Simulation summary

magnesium chromate (Cmcm), at 600 K by DFT-r2SCAN -> κL along a 6.2 W m-1 K-1, κ_lat (b axis) 4.0 W m-1 K-1, lattice part of the thermal conductivity along c 3.5 W m-1 K-1
Ge2SeTe (R-3m), Te 3d core-level photoemission, reference: NiTe2, in space group 164 by DFT-r2SCAN -> electron binding energy with the valence band edge Ev taken as zero 572.87 eV, core-level shift (CLS) 0.25 eV, initial-state core-level shift -0.18 eV, core-level shift due to final-state effects 0.42 eV
Ba2O6SrTe (R-3) by DFT-r2SCAN -> ∂Pa/∂T at constant strain at room temperature 2.1 MPa/K, thermal pressure coefficient along the b axis at room temperature 2.1 MPa/K, compressive thermal stress along c per unit temperature rise in a fixed cell at room temperature 4.7 MPa/K
monoclinic zinc metasilicate pyroxene, free holes by r²SCAN + spin-orbit coupling -> thermopower at 600 K for a doping level of 1e+18 cm⁻³ 813 μV/K, thermopower at 600 K for a doping level of 1e+19 cm⁻³ 615 μV/K, thermopower at 600 K for a doping level of 1e+20 cm⁻³ 418 μV/K, thermopower at 600 K for a doping level of 1e+21 cm⁻³ 227 μV/K
lithium thioantimonite (Pna2_1) by DFT-r2SCAN -> ωLO,max 446 cm⁻¹
LaPtCrO6 (P-31c) by r²SCAN and HSE06 -> strongest IR peak position 488 cm⁻¹, integrated molar absorption coefficient of the strongest IR band 5079 km/mol, total infrared intensity 9779 km/mol, ωLO,max 681 cm⁻¹
CrS6V2 (P2/c), at 600 K by r²SCAN+rVV10 -> lattice thermal conductivity along the a axis within a single 100 nm grain 1.3 W m-1 K-1, κL ∥ b (within one 100 nm grain) 2.9 W m-1 K-1, lattice contribution to the thermal conductivity along c within one grain of size 100 nm 1.4 W m-1 K-1
paracostibite (cobalt antimony sulfide) by DFT-r2SCAN -> strongest IR peak position 212 cm⁻¹, integrated molar absorption coefficient of the strongest IR band 159 km/mol, total infrared intensity 859 km/mol, ωLO,max 367 cm⁻¹